Compound & Symmetry & System & Method & Remark & Result \\
\hline
protonolysis reaction SiBr4(g) + HCl(g) → SiBr3Cl(g) + HBr(g) & - & - & transition-state theory with Eckart tunneling on CCSD(T)//ωB97X-D3(BJ) & the same calculation in ωB97M-V missed its lab check on rates; its basis overbinds saddles with such heavy atoms, so the barrier is probably too low & log10 k at 100 °C (high-pressure limit, k in cm³ molecule⁻¹ s⁻¹) -37.3; log10 k at 200 °C (high-pressure limit, k in cm³ molecule⁻¹ s⁻¹) -32.1; log10 k at 300 °C (high-pressure limit, k in cm³ molecule⁻¹ s⁻¹) -28.6; log10 k at 400 °C (high-pressure limit, k in cm³ molecule⁻¹ s⁻¹) -26.2 \\
CH2CO on W(110) & - & - & rev-vdW-DF2 & - & ΔE_ZPE upon adsorption 0.06 eV; total net Bader charge summed over the adsorbate atoms -1.25 e; ΔΦ_ads at an area of 1.14 nm² per adsorbate -0.13 eV; highest harmonic wavenumber of the adsorbate 3102 cm-1 \\
reaction CrO(g) → Cr(g) + O(g) & - & - & CCSD(T)//ωB97X-D3(BJ) & not checked against measurements; some of this molecule's thresholds have a large triples correction & D_0 4.58 eV \\
Ni2Si (dinickel silicide) & Pnma & at stoichiometry & PBEsol + transition-state theory with r²SCAN vibrations & the same calculation in r2SCAN missed its lab check on diffusion in compounds; a lower path may exist & local Arrhenius slope at 300 °C, as an activation energy, of the net-transport (not tracer) diffusivity of Si in the a direction 2.93 eV; log₁₀(D_a / cm² s⁻¹) for net Si transport at 100 °C (non-tracer) -41.7; log₁₀(D_a / cm² s⁻¹) for net Si transport at 300 °C (non-tracer) -27.9; log₁₀(D_a / cm² s⁻¹) for net Si transport at 400 °C (non-tracer) -24.1 \\